gaseous AlMeI2, name: diiodo(methyl)aluminium | binary-encounter-Bethe (BEB) theory on Hartree-Fock orbitals with an ωB97M-V threshold (remark: this method missed its lab check) | maximum total electron-impact ionization cross section 16.1 Å²
gaseous MoCl5(SMe), name: pentachloro(methanethiolato)molybdenum | binary-encounter-Bethe (BEB) theory on Hartree-Fock orbitals with an ωB97M-V threshold (remark: not checked against measurements; its ionization threshold is unsure; spin-contaminated) | maximum total electron-impact ionization cross section 24.7 Å²
gaseous YH(NMe2)2, name: bis(dimethylamido)hydridoyttrium | binary-encounter-Bethe (BEB) theory on G0W0 levels//ωB97X-D3(BJ) (remark: not checked against measurements) | maximum total electron-impact ionization cross section 23.5 Å² | electron impact energy at maximum σ$_{ion}$ 70 eV
gaseous TeO2(OH)2, name: dihydroxodioxotellurium | binary-encounter-Bethe (BEB) theory on G0W0 levels//ωB97X-D3(BJ) (remark: this method missed its lab check) | maximum total electron-impact ionization cross section 10.6 Å²
gaseous LaCl3(NMe3), name: trichloro(trimethylamine)lanthanum | binary-encounter-Bethe (BEB) theory on Hartree-Fock orbitals with an ωB97M-V threshold (remark: not checked against measurements) | maximum total electron-impact ionization cross section 23.9 Å² | electron impact energy at maximum σ$_{ion}$ 74 eV
gaseous Hf(NMe2)3(OMe), name: tris(dimethylamido)(methoxo)hafnium | binary-encounter-Bethe (BEB) theory on G0W0 levels//ωB97X-D3(BJ) (remark: not checked against measurements) | maximum total electron-impact ionization cross section 36.6 Å² | electron impact energy at maximum σ$_{ion}$ 74 eV
gaseous Hf(CH2Ph)Cl3, name: (benzyl)trichlorohafnium | binary-encounter-Bethe (BEB) theory on G0W0 levels//ωB97X-D3(BJ) (remark: not checked against measurements) | maximum total electron-impact ionization cross section 31.0 Å² | electron impact energy at maximum σ$_{ion}$ 70 eV
gaseous ZrCpBr2, name: dibromo(cyclopentadienyl)zirconium | binary-encounter-Bethe (BEB) theory on G0W0 levels//ωB97X-D3(BJ) (remark: not checked against measurements) | maximum total electron-impact ionization cross section 25.3 Å² | electron impact energy at maximum σ$_{ion}$ 66 eV
gaseous Co(CO)4, name: tetracarbonylcobalt | binary-encounter-Bethe (BEB) theory on G0W0 levels//ωB97X-D3(BJ) (remark: not checked against measurements) | maximum total electron-impact ionization cross section 15.7 Å² | electron impact energy at maximum σ$_{ion}$ 101 eV
gaseous SiH3(NCO), name: (isocyanato)silane | binary-encounter-Bethe (BEB) theory on G0W0 levels//ωB97X-D3(BJ) (remark: this method missed its lab check) | maximum total electron-impact ionization cross section 8.65 Å²
gaseous InCl2(OEt), name: dichloro(ethoxo)indium | binary-encounter-Bethe (BEB) theory on Hartree-Fock orbitals with an ωB97M-V threshold (remark: this method missed its lab check) | maximum total electron-impact ionization cross section 16.0 Å²
gaseous AlH2(NH2), name: amidodihydridoaluminium | binary-encounter-Bethe (BEB) theory on G0W0 levels//ωB97X-D3(BJ) (remark: this method missed its lab check) | maximum total electron-impact ionization cross section 6.77 Å²
gaseous MoBr2(CO)3, name: dibromotricarbonylmolybdenum | binary-encounter-Bethe (BEB) theory on G0W0 levels//ωB97X-D3(BJ) (remark: not checked against measurements; a ground state's spin is unsure) | maximum total electron-impact ionization cross section 22.4 Å² | electron impact energy at maximum σ$_{ion}$ 74 eV
gaseous BMe3(PMe3), name: trimethyl(trimethylphosphine)boron | binary-encounter-Bethe (BEB) theory on G0W0 levels//ωB97X-D3(BJ) (remark: this method missed its lab check) | maximum total electron-impact ionization cross section 26.2 Å²
gaseous W(CO)(N2), name: carbonyl(dinitrogen)tungsten | binary-encounter-Bethe (BEB) theory on G0W0 levels//ωB97X-D3(BJ) (remark: not checked against measurements; a ground state's spin is unsure) | maximum total electron-impact ionization cross section 14.0 Å² | electron impact energy at maximum σ$_{ion}$ 70 eV
gaseous ZnMe(OPh), name: methyl(phenoxo)zinc | binary-encounter-Bethe (BEB) theory on Hartree-Fock orbitals with an ωB97M-V threshold (remark: this method missed its lab check) | maximum total electron-impact ionization cross section 19.3 Å²
gaseous SiH2(OiPr), name: dihydrido(isopropoxo)silicon | binary-encounter-Bethe (BEB) theory on G0W0 levels//ωB97X-D3(BJ) (remark: this method missed its lab check) | maximum total electron-impact ionization cross section 14.4 Å²
gaseous GeCl2(SMe2), name: dichloro(dimethyl sulfide)germanium | binary-encounter-Bethe (BEB) theory on Hartree-Fock orbitals with an ωB97M-V threshold (remark: this method missed its lab check) | maximum total electron-impact ionization cross section 18.8 Å²
gaseous CBr2I, name: dibromoiodomethyl radical | binary-encounter-Bethe (BEB) theory on G0W0 levels//ωB97X-D3(BJ) (remark: this method missed its lab check) | maximum total electron-impact ionization cross section 15.9 Å²
gaseous ZnCl(NH2), name: amidochlorozinc | binary-encounter-Bethe (BEB) theory on G0W0 levels//ωB97X-D3(BJ) (remark: this method missed its lab check) | maximum total electron-impact ionization cross section 8.99 Å²
gaseous NbH2, name: niobium dihydride | binary-encounter-Bethe (BEB) theory on G0W0 levels//ωB97X-D3(BJ) (remark: not checked against measurements) | maximum total electron-impact ionization cross section 7.84 Å² | electron impact energy at maximum σ$_{ion}$ 56 eV
gaseous GeF4(PH3), name: tetrafluoro(phosphine)germanium | binary-encounter-Bethe (BEB) theory on Hartree-Fock orbitals with an ωB97M-V threshold (remark: this method missed its lab check) | maximum total electron-impact ionization cross section 9.84 Å²
gaseous IrO2Cl, name: chlorodioxoiridium | binary-encounter-Bethe (BEB) theory on G0W0 levels//ωB97X-D3(BJ) (remark: not checked against measurements) | maximum total electron-impact ionization cross section 11.2 Å² | electron impact energy at maximum σ$_{ion}$ 84 eV
gaseous AlCl(AsH3), name: (arsine)chloroaluminium | binary-encounter-Bethe (BEB) theory on G0W0 levels//ωB97X-D3(BJ) (remark: this method missed its lab check) | maximum total electron-impact ionization cross section 13.0 Å²